1. stannite-type CZGS, +0.8% uniaxial deformation along [001]: r²SCAN theoretical bandgap 0.8 eV; vs expt.: unstrained Cu2ZnGeS4 (stannite, I-42m): band gap 2.25 eV (300 K, direct)
2. Sn7C [Pmm2], +1.5% uniaxial strain along [001]: HSE theoretical bandgap 0.0 eV
3. MgCd$_{2}$WN$_{4}$ [I-42m]: HSE theoretical bandgap 2.4 eV
4. NiPtGe [F-43m], with the lattice vectors of PdPtGe: GGA-PBEsol theoretical bandgap 0.0 eV
5. Ti3RuAl3Sn2 [P-62m]: LDA theoretical bandgap 0.0 eV
6. CaSiTeO$_{6}$ [P312]: HSE theoretical bandgap 5.4 eV
7. MgZnSi$_{2}$Sb$_{2}$P$_{2}$ [C2]: HSE theoretical bandgap 1.1 eV
8. Mg2STe [P3m1], +0.75% biaxial strain in the (0001) plane: CAM-B3LYP theoretical bandgap 5.1 eV